Computed values

crystal, case, theory, intensity-weighted mean harmonic frequency [cm^-1]
otherwise H-covered Si(110), "band of the rock of GeH3 bonded to Si (mixed with the motion of the slab's own bonds; 2 modes per cell) at the reacting site before the step GeH3* → GeH* + H2(g) (at two bonded surface atoms (Si-GeH3 and Si-H)), 1.3 nm² cell", rev-vdW-DF2, 465